Simulation summary

When CdSe4Y2 (P3m1) (at 1.5 GPa) is calculated with DFT-PBE, the hole mass (harmonic mean over directions) is 1.644 m_e. When ordered In0.75Ga0.25Se (P3m1) (+0.5% uniaxial strain along [0001]) is calculated with r2SCAN+D3(BJ), the hole mass (harmonic mean over directions) is 0.220 m_e. When W4SSe7 (Pm) (+1% biaxial strain in the (001) plane, other dimensions held) is calculated with PBE+D3(BJ), the hole mass (harmonic mean over directions) is 0.787 m_e, the energy relative to the unstrained cell is 2.812 meV/atom and the mean in-plane stress, positive in tension is 2.352 GPa. When InYAl2N4 (P3m1) is calculated with DFT-r2SCAN, the hole mass (harmonic mean over directions) is 0.718 m_e. When MoO3 (Ama2) is calculated with PBE+D3(BJ) (remark: doubtful), the hole mass (harmonic mean over directions) is 2.887 m_e. We ran DFT-r2SCAN on YAlSc8Ga2N12 (C2/m) and found that its hole mass (harmonic mean over directions) is 0.356 m_e. When Ga2LaO6Y (P4/mmm) is calculated with DFT-PBE (remark: doubtful), the hole mass (harmonic mean over directions) is 0.869 m_e. We ran DFT-PBEsol on As3Ga5PSb (Cm) and found that its hole mass (harmonic mean over directions) is 0.067 m_e. When ordered MoSe1.5Te0.5 (P3m1) (+1.5% biaxial strain in the (0001) plane) is calculated with LDA (VWN), the hole mass (harmonic mean over directions) is 0.985 m_e. When thortveitite-type In2Ge2O7 (C2/m) is calculated with DFT-r2SCAN, the hole mass (harmonic mean over directions) is 1.384 m_e. When ordered W0.75Mo0.25Se2 (Pmm2) (at 3 GPa) is calculated with GLLB-SC, the hole mass (harmonic mean over directions) is 0.756 m_e. We ran DFT-PBEsol on BiGa2N3 (Cm) and found that its hole mass (harmonic mean over directions) is 1.420 m_e. When B2GaN2P (Cm) is calculated with GLLB-SC (remark: doubtful), the hole mass (harmonic mean over directions) is 0.497 m_e. We ran DFT-PBE on Cr2MgO8Zn (P2) (remark: doubtful) and found that its hole mass (harmonic mean over directions) is 1.039 m_e. When ordered Sn0.625Ge0.375O (Imm2) (+2.25% biaxial strain in the (001) plane) is calculated with r2SCAN+rVV10 (remark: doubtful), the hole mass (harmonic mean over directions) is 1.424 m_e. When ordered ZnS0.625Se0.375 (P3m1) is calculated with vdW-DF-cx, the hole mass (harmonic mean over directions) is 0.378 m_e. When AlB5N6 (Cm) (+0.8% biaxial strain in the (001) plane) is calculated with GFN1-xTB (tight binding) (remark: doubtful), the hole mass (harmonic mean over directions) is 2.188 m_e. We ran DFT-PBEsol on O7SZr4 (Pmm2) and found that its hole mass (harmonic mean over directions) is 1.146 m_e. When O7Pb3Sn2 (I4/mmm) is calculated with DFT-PBEsol, the hole mass (harmonic mean over directions) is 0.938 m_e. We ran DFT-r2SCAN on AlAs3Ga2 (P3m1) and found that its hole mass (harmonic mean over directions) is 0.193 m_e. When S3SeTe2Zn6 (P3m1) (+0.8% biaxial strain in the (0001) plane) is calculated with DFT-PBE, the hole mass (harmonic mean over directions) is 0.318 m_e. When CdSSeZn (Pmm2) (at 0.5 GPa) is calculated with GLLB-SC, the hole mass (harmonic mean over directions) is 0.342 m_e. When AsGa7P6 (Cm) is calculated with r2SCAN+D3(BJ)-ATM, the hole mass (harmonic mean over directions) is 0.219 m_e. When Na2NbO6Ta (R3) is calculated with DFT-r2SCAN (remark: doubtful), the hole mass (harmonic mean over directions) is 4.366 m_e. When Li2TeO3 (C2/c) is calculated with PBE+D3(BJ), the hole mass (harmonic mean over directions) is 2.362 m_e. When Ga3InSSe3 (P3m1) is calculated with vdW-DF-cx, the hole mass (harmonic mean over directions) is 0.188 m_e. We ran optB86b-vdW on Y2Sc5GaN8 (C222) and found that its hole mass (harmonic mean over directions) is 0.344 m_e. We ran PBEsol+U on a 2D sheet of CdH2O2 (remark: doubtful) and found that its hole mass (harmonic mean over directions) is 1.229 m_e. We ran DFT-PBE on Li2MoO6Sn (R3) (remark: doubtful) and found that its hole mass (harmonic mean over directions) is 6.031 m_e. When AlAs6Ga5 (Cm) is calculated with DFT-r2SCAN, the hole mass (harmonic mean over directions) is 0.169 m_e. When zinc-blende AlAs (F-43m) is calculated with DFT-PBE, the hole mass (harmonic mean over directions) is 0.226 m_e. We ran DFT-PBE on Cs2PdI2F4 (C2/m) (+1% uniaxial strain along [010]) (remark: doubtful) and found that its hole mass (harmonic mean over directions) is 0.220 m_e.